At the B3LYP-D4/C-PCM level, transition state 3 of the SiF₃-OSiH₃ + H₂F₃⁻ reaction in water (Si–O scission pathway, cluster model of SiO₂) (3 further explicit waters, etchant at 1 mol/L, associative path; at this point: H transfer) shows a Si-O distance (bond to the leaving group) of 1.831 Å and a magnitude of the imaginary frequency of 437 cm-1. According to B3LYP-D4/C-PCM, the first intermediate in the aqueous cleavage of the Si-O bond of Si(OH)2F-OSi(OH)3 (a cluster model of SiO2) by acetic acid (3 further explicit waters, etchant at 1 mol/L, associative path; at this point: adduct) has a Si-O distance (bond to the leaving group) of 1.641 Å. At the ωB97X-D3(BJ) level, the gas-phase reaction Si(OCH3)3(CH2CH2CH3) + cyclo[OSiH2OSiH2] → Si(OCH3)2(CH2CH2CH3)(OSiH2OSiH2OCH3) (second reactant: a molecular model of a siloxane ring of two Si; surface modeled: silica) shows a Si-O distance (reacting bond in the first reactant) of 1.64 Å, a Si-O Mayer bond order (reacting bond in the first reactant) of 1.21, a Hirshfeld charge on the Si in the first reactant of 0.51 e, a Si-O distance (reacting bond in the second reactant) of 1.68 Å, a Si-O Mayer bond order (reacting bond in the second reactant) of 1.06 and a Hirshfeld charge on the Si at the reaction site in the second reactant of 0.5 e. At the B3LYP-D4/C-PCM level, the first transition state in the aqueous cleavage of the Si-O bond of Si(OH)3-OAs(OH)2 (a cluster model of arsenic-doped oxide) by HF2⁻ (3 further explicit waters, etchant at 1 mol/L, associative path; at this point: Si-F forms and H transfer) shows a Si-O distance (bond to the leaving group) of 1.645 Å, a magnitude of the imaginary frequency of 173 cm-1, a Si-F distance (forming bond) of 2.257 Å and an angle between the forming bond and the bond to the leaving group of 82 degrees. According to B3LYP-D4/C-PCM, the first transition state in the aqueous cleavage of the Si-O bond of SiF3-OPO(OH)2 (a cluster model of phosphosilicate glass) by water (helped by H3PO4) (3 further explicit waters, etchant at 1 mol/L, associative path; at this point: Si-O forms) has a Si-O distance (bond to the leaving group) of 1.615 Å, a magnitude of the imaginary frequency of 115 cm-1, a Si-O distance (forming bond) of 2.347 Å and an angle between the forming bond and the bond to the leaving group of 82 degrees. According to B3LYP-D4/C-PCM, the first transition state in the aqueous cleavage of the Si-O bond of Si(OH)2-O in the ring Si(OH)2O(SiH2O)4 (a cluster model of SiO2) by H3PO4 (3 further explicit waters, etchant at 1 mol/L, associative path; at this point: Si-O forms) has a Si-O distance (bond to the leaving group) of 1.690 Å, a magnitude of the imaginary frequency of 96 cm-1, a Si-O distance (forming bond) of 2.155 Å and an angle between the forming bond and the bond to the leaving group of 179 degrees. According to B3LYP-D4/C-PCM, the intermediate in the aqueous cleavage of the Si-O bond of Si(OH)3-OGa(OH)2(H2O) (a cluster model of a silicate of Ga) by F⁻ (3 further explicit waters, etchant at 1 mol/L, associative path; at this point: adduct) has a Si-O distance (bond to the leaving group) of 1.792 Å, a Si-F distance (new bond) of 1.731 Å and an angle between the new bond and the bond to the leaving group of 177 degrees. At the B3LYP-D4/C-PCM level, the second intermediate in the aqueous cleavage of the Si-O bond of SiF3-OSO2OH (a cluster model of SiO2 in sulfuric acid) by H3PO4 (3 further explicit waters, etchant at 1 mol/L, associative path; at this point: adduct) shows a Si-O distance (bond to the leaving group) of 1.818 Å.